Calculated properties

The (110) surface of Fe5PtPd4 in P4/mmm (7.6 Å film) was studied in r2SCAN meta-GGA, where its electronic density of states near the Fermi level (within about 0.2 eV) equals 0.693 states/eV per atom, its spin polarization P close to the Fermi level equals -67.18 % and its maximum local spin moment equals 3.401 μB.
The (10-10) surface of Ba2CuZn in P63/mmc (11.5 Å film) was studied in r2SCAN meta-GGA (remark: doubtful), where its electronic density of states near the Fermi level (within about 0.2 eV) equals 0.907 states/eV per atom.
Within HSE06 hybrid DFT, the (110) face of Rh₂CoAl in No. 225 (slab thickness = 4.2 Å) is found to have an electronic density of states near the Fermi level (within about 0.2 eV) of 0.296 states/eV per atom, a spin polarization P close to the Fermi level of -35.74 % and a maximum local spin moment of 2.477 μB.
Within DFT (PBEsol), the (010) face of Ag₅Cu₄ in No. 69 (slab thickness = 4.0 Å) is found to have an electronic density of states near the Fermi level (within about 0.2 eV) of 0.345 states/eV per atom.
Within DFT (PBEsol), NbW₂AlN₄ in No. 156 is found to have an electronic density of states near the Fermi level (within about 0.2 eV) of 0.437 states/eV per atom.
Within DFT-LDA, a slab cut parallel to the (110) plane of SrTl (~8 Å thick) is found to have an electronic density of states near the Fermi level (within about 0.2 eV) of 0.882 states/eV per atom.
ScAu₂Si in No. 63 was studied in HSE06 hybrid DFT, where its electronic density of states near the Fermi level (within about 0.2 eV) equals 0.278 states/eV per atom.
Within HSE06 hybrid DFT, a slab cut parallel to the (100) plane of FePd₂Cu (~8 Å thick ({110} of the parent tetragonal lattice), outermost Cu replaced by Zn) (remark: doubtful: the cells may be in different spin or electronic states, so their differences needn't come from the stated change) is found to have an electronic density of states near the Fermi level (within about 0.2 eV) of 0.259 states/eV per atom, a spin polarization P close to the Fermi level of -25.93 % and a maximum local spin moment of 3.569 μB.